First-principles data

Calculations on tetragonal CsLiMgS2 (space group I-4m2) with DFT (r2SCAN) yield a conduction-band effective mass of 0.47 mₑ.
With DFT (r2SCAN), we obtain for a (001)-oriented tetragonal Ga2Al surface (space group P4/mmm) (18.4 Å thick film) a DOS near EF (about ±0.2 eV) of 0.314 states/eV per atom.
With AM05, we obtain for N replacing O (N_O) (site 3 of 3) in beta-Li3PO4 (site fraction 1/16) a total magnetic moment per cell of 1 μ_B and a largest single-site spin moment (m_max) of 0.746 μ_B.
Calculations on hexagonal YbPd5 (space group P6/mmm) with DFT-PBEsol (remark: 4f levels left out) yield a calculated band-gap energy of 0.00 eV.
Calculations on trigonal PtCu2Al2 (space group P3m1) with DFT (r2SCAN) yield a DOS near EF (about ±0.4 eV) of 0.317 states/eV per atom.
With DFT-PBEsol, we obtain for monoclinic Ta4MoWO12 (space group C2/m) a magnetic moment of 0.12 Bohr magnetons per atom.
Calculations on Hf replacing Ta (Hf_Ta) in triclinic Ta2V2C3 (space group P-1) (site fraction 1/10) with DFT (r2SCAN) yield a substitution energy E_sub of -0.56 eV.
With hybrid DFT (HSE06), we obtain for Na substituting for Sr in SrIrGe2 (space group C2/c) (1 in 8) a DOS near EF (about ±0.4 eV) of 0.375 states/eV per atom.